| formula | symmetry | system | method | density of states within about 0.2 eV of the Fermi level [states/eV per atom] |
|---|---|---|---|---|
| Hf4TiN4(001) | No. 87 | 6.8 Å slab | WC | 0.400 |